Calculated properties

According to r2SCAN+rVV10, the etch step *Ga + *OH + HF(g) + NH3(g) → *Ga-F + H2O(g) + NH3(g) (HF turning OH into H2O, with NH3 as the proton's relay, with its F going to Ga) on amorphous InGaZnO$_4$ surface with 6.9 OH nm⁻² (A = 1.16 nm² per surface cell) (remark: not checked against measurements; one patch of a glass that a learned potential made; the surface is metastable, as it has a lower form) has an E$_{ads}$ of both molecules together before reaction (negative if bound) of -1.59 eV, an energy change of reaction, separated reactants to products after desorption of -0.34 eV and a ΔE$_{rxn}$ (separated reactants → separated products, most favourable site found) of -0.39 eV. According to PBEsol (partly with r2SCAN force constants) + T-matrix and Boltzmann transport, a Sb-on-B substitution in zinc-blende boron monoarsenide (charge state +1, 1 unpaired electron, free-carrier scattering neglected) (remark: the same calculation in r2SCAN missed its lab check on dopants that give free carriers; leaves out scattering by the defect's spin or reorientation; from a small supercell, whose images affect the defect strongly) has a concentration of defects at which the phonon thermal conductivity at 300 K falls by 10% of 5.8e+17 cm^-3 and a concentration of defects at which the phonon thermal conductivity at 300 K falls by 50% of 6.1e+18 cm^-3.